Computed values

crystal & symmetry & case & method & remark & result \\
\hline
Ba3NiTa2O9 & P-3m1 & - & r²SCAN+U & - & formation energy per atom -3.14 eV atom⁻¹ \\
Sr$_2$CoMnO$_5$ (strontium cobalt manganese oxide) & Ima2, orthorhombic & - & r²SCAN+U & - & cell volume per atom 13.2 Å³/atom \\
KMnHO & Cmce, orthorhombic & - & r²SCAN+rVV10 & - & mass density 3.04 g/cm3; signed distance to the hull of all other phases (positive above) 15 meV atom⁻¹; atomisation energy per atom 3.51 eV atom⁻¹ \\
Na$_4$BeP$_2$ (sodium beryllium phosphide) & R$\bar{3}$m, rhombohedral & - & r2SCAN meta-GGA & - & formation energy per atom -0.51 eV atom⁻¹ \\
TiRuF8 & P21/c & transition: Néel & r²SCAN+U fit to orders & - & Weiss constant from a fit to ordered spin states -41 K; magnon bandwidth from energy mapping 8 meV; magnon velocity v$_m$ by energy-mapping analysis 3.4 km/s \\
NaCaBi & Pnma & - & r²SCAN+rVV10 & - & cell volume per atom 30.1 Å³/atom \\
TmMnGe (thulium manganese germanide) & P4/nmm, tetragonal & - & r2SCAN meta-GGA & 4f moments left out & highest magnetic moment on any atom 3.70 μ_B; magnetization 0.00 T; abs(P(E$_F$)) 0.0 %; energy of the lowest non-ferromagnetic order relative to the ferromagnetic state -81 meV per magnetic atom \\
ThZr$_2$H$_7$ (thorium zirconium hydride) & I4$_1$md, tetragonal & - & r2SCAN meta-GGA & - & formation energy per atom -0.57 eV atom⁻¹ \\
Rb$_2$CuScF$_6$ (rubidium copper scandium fluoride) & Fm$\bar{3}$m, cubic & - & HSE06 hybrid DFT & - & calculated E$_g$ (direct) 3.98 eV \\
Na$_2$PdC$_2$ (sodium palladium carbide) & Pnnm, orthorhombic & - & r2SCAN meta-GGA & - & cell volume per atom 18.2 Å³/atom \\
La3Au3Bi4 & I-43d & - & DFT (PBE) & - & calculated band gap 0.38 eV \\
NaLi$_2$P (sodium lithium phosphide) & Fm$\bar{3}$m, cubic & - & HSE06 hybrid DFT & - & calculated E$_g$ (direct) 3.26 eV \\